At the r2SCAN+rVV10 level, rhombohedral PaHSeBr (R3m) shows an elastic tensor component C11 of 120 GPa, an elastic tensor component C12 of 38.3 GPa, an elastic tensor component C13 of 8.5 GPa, an elastic tensor component C33 of 37.7 GPa, an elastic tensor component C44 of 9.1 GPa and an elastic tensor component C14 of 2.6 GPa. At the r²SCAN level, triclinic (NH4)2In2B2P4O16(OH)2 (P-1) shows an elastic tensor component C45 of -1.5 GPa, an elastic tensor component C46 of -10.2 GPa and an elastic tensor component C56 of -2.0 GPa. According to r²SCAN, orthorhombic ZrRhIn2 (Cmcm) has an elastic tensor component C11 of 135 GPa, an elastic tensor component C12 of 95.0 GPa, an elastic tensor component C13 of 96.3 GPa, an elastic tensor component C22 of 151 GPa, an elastic tensor component C23 of 84.5 GPa and an elastic tensor component C33 of 148 GPa. According to r²SCAN, BaAg6Ga2 (P4/mmm) has an elastic tensor component C11 of 115 GPa, an elastic tensor component C12 of 20.4 GPa, an elastic tensor component C13 of 62.5 GPa, an elastic tensor component C33 of 88.1 GPa, an elastic tensor component C44 of 38.4 GPa and an elastic tensor component C66 of 5.6 GPa. According to r²SCAN, Zr2FeAl3 (R-3m) has an elastic tensor component C11 of 239 GPa, an elastic tensor component C12 of 59.6 GPa, an elastic tensor component C13 of 66.4 GPa, an elastic tensor component C33 of 239 GPa, an elastic tensor component C44 of 82.3 GPa and an elastic tensor component C14 of 0.3 GPa. At the r²SCAN level, tetragonal FeIr4Al5 (P4/mmm) shows an elastic tensor component C11 of 438 GPa, an elastic tensor component C12 of 141 GPa, an elastic tensor component C13 of 148 GPa, an elastic tensor component C33 of 434 GPa, an elastic tensor component C44 of 147 GPa and an elastic tensor component C66 of 149 GPa. At the r²SCAN level, monoclinic NaGeNbO5 (P21/c) shows an elastic tensor component C46 of 14.3 GPa. At the r²SCAN level, triclinic Nb13In2 (P-1) shows an elastic tensor component C44 of 41.6 GPa, an elastic tensor component C55 of 40.7 GPa, an elastic tensor component C66 of 43.6 GPa, an elastic tensor component C14 of -1.3 GPa, an elastic tensor component C15 of -1.2 GPa and an elastic tensor component C16 of -0.3 GPa. According to r²SCAN, Sc3Ni8Rh (R3m) has an elastic tensor component C11 of 282 GPa, an elastic tensor component C12 of 117 GPa, an elastic tensor component C13 of 104 GPa, an elastic tensor component C33 of 286 GPa, an elastic tensor component C44 of 73.4 GPa and an elastic tensor component C14 of -10.7 GPa. According to r²SCAN, monoclinic Y2NiSn3 (Cm) has an elastic tensor component C46 of -21.4 GPa. According to r²SCAN, orthorhombic NbV4Ga (Cmmm) has an elastic tensor component C11 of 245 GPa, an elastic tensor component C12 of 97.1 GPa, an elastic tensor component C13 of 65.6 GPa, an elastic tensor component C22 of 158 GPa, an elastic tensor component C23 of 87.6 GPa and an elastic tensor component C33 of 225 GPa. At the r²SCAN level, hexagonal Hf3Rh2PdAl3 (P-62m) shows an elastic tensor component C11 of 243 GPa, an elastic tensor component C12 of 104 GPa, an elastic tensor component C13 of 154 GPa, an elastic tensor component C33 of 165 GPa and an elastic tensor component C44 of 95.7 GPa.